[DD-PBE0 on HSE06 geometries] zinc-blende GaP (F-43m), O on P's site next to Te on P's site, charge +1, spin 1/2, about C1 symmetry, nucleus: P with 4 Ga at 2.32 to 2.37 Å, 2.37 Å from the atom with the most spin (remark: this charge is never the stable one; the isotropic part lacks core polarization): isotropic ³¹P hyperfine coupling constant = 68.3 MHz, ³¹P dipolar HFC A_dip (A∥ = A_iso + 2A_dip) = 14.6 MHz
[DD-PBE0 on HSE06 geometries] 4H-SiC (P63mc), P on Si's site next to Ti on Si's site, 4H polytype, charge 0, spin 1/2, on the quasi-cubic site of Si and the quasi-cubic site of Si, about C1 symmetry, nucleus: P with 4 C at 1.75 to 1.83 Å, part of the defect, 3.16 Å from the atom with the most spin (remark: the isotropic part lacks core polarization): isotropic ³¹P hyperfine coupling constant = 166 MHz, ³¹P dipolar HFC A_dip (A∥ = A_iso + 2A_dip) = 5.22 MHz
[PBEsol on HSE06 geometries] cubic indium monophosphide (F-43m), Si-vacancy pair (SiIn–VP), charge +1, spin 1/2, about Cs symmetry, nucleus: P with 1 Si at 2.28 Å and 3 In at 2.61 to 2.62 Å, 2.28 Å from the atom with the most spin, mean of 3 alike (remark: the isotropic part lacks core polarization; in a test radical the isotropic part was over 25% off the all-electron value): isotropic ³¹P hyperfine coupling constant = 69.4 MHz, ³¹P dipolar HFC A_dip (A∥ = A_iso + 2A_dip) = 16.8 MHz